1. W(110) (clean surface), reaction [C5H7O2]* + HfCp(OMe)3 → OMe* + [C5H7O2]Hf(C5H5)(OMe)2* (HfCp(OMe)3 = (cyclopentadienyl)trimethoxohafnium) at a full inhibitor layer of acetylacetone (enol) (bound by Hacac → C5H7O2* + ½ H2; 2.7 per nm²), 1.48 nm² cell, gas at 10 Pa: transition-state theory on optB88-vdW//r2SCAN+rVV10 (remark: not checked against measurements; the product can fall back, so it assumes a further step that takes 1 s; with estimated vibrations) log10(net TOF / s⁻¹) at 150 °C, without competing reactions -27.1, log10(net TOF / s⁻¹) at 250 °C, without competing reactions -25.5, log10(net TOF / s⁻¹) at 350 °C, without competing reactions -24.5
2. neutral Ga atom interacting with a neutral Zr atom in vacuum, lowest electronic state found, relative to the separate atoms: scalar-relativistic CCSD(T) (remark: not checked against measurements) interaction energy at a separation of 0.9 Å 217.5 eV, interaction energy at a separation of 1 Å 140.6 eV, interaction energy at a separation of 1.1 Å 92.02 eV, interaction energy at a separation of 1.2 Å 60.56 eV, interaction energy at a separation of 1.3 Å 40.01 eV, interaction energy at a separation of 1.4 Å 26.54 eV
3. amorphous Al2O3 with 7.2 OH per nm², reaction O-H* + AlMe3 → O-AlMe2* + CH4 (AlMe3 = trimethylaluminium), 1.11 nm² cell: HSE06-D3(BJ)//r2SCAN+rVV10 (remark: r2SCAN+rVV10 missed its lab check on barriers; a lower path may exist; includes a surface proton's move; one patch of a glass that a learned potential made; the slab has a lower form) activation barrier from the adsorbed state 0.49 eV
4. amorphous InZnO_x (In/Zn = 1/2), O atom (bonded to 2 In and 2 Zn; 3.58 Å from the defect) at an O vacancy holding one H (charge -1; as H on metal; the missing O was bonded to 1 In and 2 Zn; nearest metals Zn at 1.8 Å, Zn at 2.0 Å, In at 2.2 Å, In at 3.2 Å and Zn at 3.3 Å): r²SCAN (remark: such values missed their lab check; a learned potential made the glass; it may ionize in a larger cell; metals trap two of the electrons, and in HSE06 such forms are almost never as stable as charge +1) ¹⁷O quadrupole coupling constant (C_Q) 4.87 MHz, quadrupolar asymmetry parameter η_Q 0.42
5. a-InGaZnO (In:Ga:Zn = 2:1:1), O atom (bonded to 3 In and 1 Zn; 2.90 Å from the defect) at interstitial H (charge -1; as H on metal; nearest metals Zn at 1.6 Å, In at 1.8 Å, In at 3.2 Å, In at 3.4 Å and Ga at 3.5 Å): LAK on r2SCAN geometries (remark: such values missed their lab check; a learned potential made the glass; usually not the lowest form at this charge; includes a lasting rearrangement of the glass) ¹⁷O quadrupole coupling constant (C_Q) -1.99 MHz
6. the gas-phase reaction TaHF4 → TaF3 + HF: transition-state theory on ωB97M-V//PBE0-D3(BJ) (remark: not checked against measurements; the saddle lies below the separated products) log10 k_uni (s⁻¹) in the high-pressure limit at 200 °C -15.9, log10 k_uni (s⁻¹) in the high-pressure limit at 300 °C -10.7, log10 k_uni (s⁻¹) in the high-pressure limit at 400 °C -7.1
7. Σ3 (55-1)/(117)[1-10] asymmetric tilt grain boundary in fluorite NiSi2: PBEsol (remark: not checked against measurements; the cut leaves faces that lie above the crystal's plain ones) work of separation of the interface 2.48 J/m2
8. non-crystalline SiO2 with 4.1 surface OH groups per square nanometer, HfCl4 adsorbed on a full inhibitor layer of butylphosphonic acid (bound by BuPO3H2 + OH* → PC4H10O3* + H2O; 3.4 per nm²), less one molecule per cell,, 1.45 nm² cell: transition-state theory on r2SCAN+rVV10 (remark: not checked against measurements; one patch of a glass that a learned potential made; the slab has a lower form; with estimated vibrations) Arrhenius activation energy E_a,des for desorption of the intact molecule, T = 250 °C 2.32 eV, log10(A_des / s⁻¹) for molecular desorption at 250 °C 18.0, common logarithm of k_des in s⁻¹ for the molecularly adsorbed species leaving intact at 150 °C -9.6, common logarithm of k_des in s⁻¹ for the molecularly adsorbed species leaving intact at 250 °C -4.3, common logarithm of k_des in s⁻¹ for the molecularly adsorbed species leaving intact at 350 °C -0.8